DFT results

the reaction Ru(tmm)(CO)3* → Ru(CO)3* + tmm* on Ru(10-15) precovered with 8.9 NH per nm², 1.69 nm² cell, tmm: trimethylenemethane / harmonic transition-state theory on RPBE//rev-vdW-DF2 (remark: no saddle, as the path falls straight to the products; may be too fast, as any rise to the separated fragments isn't counted) / decadic logarithm of the reactive sticking coefficient at 300 °C in the absence of blocking by the layer -19.4
the reaction Ir(C2H4)2(Cp)* → Ir(cyclo[CCHCHCHCH])(C2H4)2* + H* on Ir(111) precovered with 5.6 NH per nm², 1.61 nm² cell / harmonic transition-state theory on RPBE//rev-vdW-DF2 (remark: counts from the reactant's rearranged layer; the search may have missed a lower arrangement of the layer; may be too fast, as any rise to the separated fragments isn't counted) / decadic logarithm of the reactive sticking coefficient at 300 °C in the absence of blocking by the layer -17.3
Si$_{2}$H$_{6}$* → SiH$_{3}$SiH$_{2}$* + H* step on rhodium(111) carrying 2.5 preadsorbed N,N'-dimethylacetamidinate (Me-amd) ligands per nm², 1.57 nm² cell, Me-amd: N,N'-dimethylacetamidinate / harmonic transition-state theory on RPBE//rev-vdW-DF2 (remark: the saddle has no imaginary mode on a rigid slab; the saddle is mainly another motion than the bond's breaking; further bonds break past the saddle) / decadic logarithm of the reactive sticking coefficient at 300 °C in the absence of blocking by the layer -12.0
(CH$_{3}$)$_{3}$CNH$_{2}$(ads) → CH$_{3}$C(CH$_{2}$)(CH$_{3}$)NH$_{2}$(ads) + H(ads) on Mo(110) at a (CH$_{3}$)$_{3}$CN precoverage of 2.9 nm⁻², 1.75 nm² cell / harmonic transition-state theory on RPBE//rev-vdW-DF2 (remark: may be too fast, as any rise to the separated fragments isn't counted) / decadic logarithm of the reactive sticking coefficient at 300 °C in the absence of blocking by the layer -27.9
reaction Ti(CH3)2Cp2* → Ti(cyclo[CCHCHCHCH])(CH3)2(Cp)* + H* on Si-terminated C54-TiSi2(111) precovered with 13.2 H per nm², 1.82 nm² cell / harmonic transition-state theory on RPBE//rev-vdW-DF2 (remark: the layer has a lower arrangement that the search missed; the surface itself rearranges; counts from the reactant's rearranged layer; the top may be too high, as its layer is in a higher form than the reactant's; the search may have missed a lower arrangement of the layer; may include a further rebuilding of the surface; may be too fast, as any rise to the separated fragments isn't counted) / decadic logarithm of the reactive sticking coefficient at 300 °C in the absence of blocking by the layer -26.1
the reaction Co(iPr-dad)2* → Co(CH3CH(CH3)NCHCNCH(CH3)CH3)(iPr-dad)* + H* on Co/Si-terminated CoSi(100) precovered with 5.1 Cl per nm², 1.56 nm² cell, iPr-dad: 1,4-diisopropyl-1,4-diazabutadiene / harmonic transition-state theory on RPBE//rev-vdW-DF2 (remark: the barrier may be far too high, as the path may not begin at the reactant's lowest pose; any barrier to entering the layer is left out; may be too fast, as any rise to the separated fragments isn't counted) / decadic logarithm of the reactive sticking coefficient at 300 °C in the absence of blocking by the layer -28.4
reaction Al(C2H5)3* → Al(C2H5)2* + C2H5* on Al-terminated γ-TiAl(110) precovered with 8.8 CH3 per nm², 1.37 nm² cell / harmonic transition-state theory on r²SCAN+rVV10//rev-vdW-DF2 (remark: the same calculation in rev-vdW-DF2 missed its lab check on clean surfaces' barriers; the layer has a lower arrangement that the search missed; the surface itself rearranges; the search may have missed a lower arrangement of the layer; may include a further rebuilding of the surface; the layer is metastable; the slab's lower magnetic state isn't used; may be too fast, as any rise to the separated fragments isn't counted) / decadic logarithm of the reactive sticking coefficient at 300 °C in the absence of blocking by the layer -11.0
reaction AlH3(N(CH3)3)* → AlH2(N(CH3)3)* + H* on Al/Sc-terminated Al3Sc(111) precovered with 5.2 I per nm², 1.16 nm² cell / harmonic transition-state theory on optB88-vdW//rev-vdW-DF2 (remark: the same calculation in rev-vdW-DF2 missed its lab check on clean surfaces' barriers; may be too fast, as any rise to the separated fragments isn't counted) / decadic logarithm of the reactive sticking coefficient at 300 °C in the absence of blocking by the layer 0.0
the reaction Ru(C6H6)(chd)* → Ru(chd)* + C6H6* on Al-terminated RuAl(100) precovered with 22.3 Ru per nm², 1.61 nm² cell, chd: 1,3-cyclohexadiene / harmonic transition-state theory on RPBE//rev-vdW-DF2 (remark: the saddle has no imaginary mode on a rigid slab; the program warned about an electronic state; the search may have missed a lower arrangement of the layer; an earlier saddle may be higher; may be too fast, as any rise to the separated fragments isn't counted) / log10 of the reaction probability per incident gas molecule at 300 °C 0.0
reaction Cu(hfac)2* → Cu(CF3C(O)CC(CF3)O)(hfac)* + H* on Al-terminated θ-CuAl2(001) precovered with 1.6 CH3CH(CH2)CH3 per nm², 1.83 nm² cell, hfac: hexafluoroacetylacetonate / harmonic transition-state theory on r²SCAN+rVV10//rev-vdW-DF2 (remark: the same calculation in rev-vdW-DF2 missed its lab check on clean surfaces' barriers; the layer has a lower arrangement that the search missed; the surface itself rearranges; the layer rearranges into a lower form than its reference; may be too fast, as any rise to the separated fragments isn't counted) / decadic logarithm of the reactive sticking coefficient at 300 °C in the absence of blocking by the layer 0.0
the reaction MoCl5* → MoCl4* + Cl* on Si-terminated tetragonal MoSi2(112) precovered with 6.5 CH3 per nm², 1.24 nm² cell / harmonic transition-state theory on RPBE//rev-vdW-DF2 (remark: the layer has a lower arrangement that the search missed; the surface itself rearranges; may include a further rebuilding of the surface; any barrier to entering the layer is left out; may be too fast, as any rise to the separated fragments isn't counted) / decadic logarithm of the reactive sticking coefficient at 300 °C in the absence of blocking by the layer -9.6
the reaction RuF5* → RuF4* + F* on Ru/Si-terminated CsCl-type RuSi(110) precovered with 10.3 H per nm², 0.97 nm² cell / harmonic transition-state theory on optB88-vdW//rev-vdW-DF2 (remark: the same calculation in rev-vdW-DF2 missed its lab check on clean surfaces' barriers; the barrier may be far too high, as the path may not begin at the reactant's lowest pose; the layer rearranges into a higher form than its reference, and a lower one may exist; the barrier may be far too high, as the top wasn't joined to the reactant; no saddle, as the path falls straight to the products; may be too fast, as any rise to the separated fragments isn't counted) / decadic logarithm of the reactive sticking coefficient at 300 °C in the absence of blocking by the layer 0.0
reaction SiH3N(CH3)2* → N(CH3)2* + SiH3* on Si-terminated PtSi(011) (axes b < a < c) precovered with 3.8 CH3 per nm², 1.58 nm² cell / harmonic transition-state theory on rev-vdW-DF2 (remark: this method missed its lab check on clean surfaces' barriers; any barrier to entering the layer is left out; may be too fast, as any rise to the separated fragments isn't counted) / decadic logarithm of the reactive sticking coefficient at 300 °C in the absence of blocking by the layer -0.8
surface reaction AlI$_{3}$* → AlI$_{2}$* + I* over NiAl(110) (Al/Ni termination) at an iPr-amd coverage of 1.2 per nm², 1.64 nm² cell, iPr-amd: N,N'-diisopropylacetamidinate / harmonic transition-state theory on optB88-vdW//rev-vdW-DF2 (remark: the same calculation in rev-vdW-DF2 missed its lab check on clean surfaces' barriers; no saddle was found on the path; may be too fast, as any rise to the separated fragments isn't counted) / decadic logarithm of the reactive sticking coefficient at 300 °C in the absence of blocking by the layer 0.0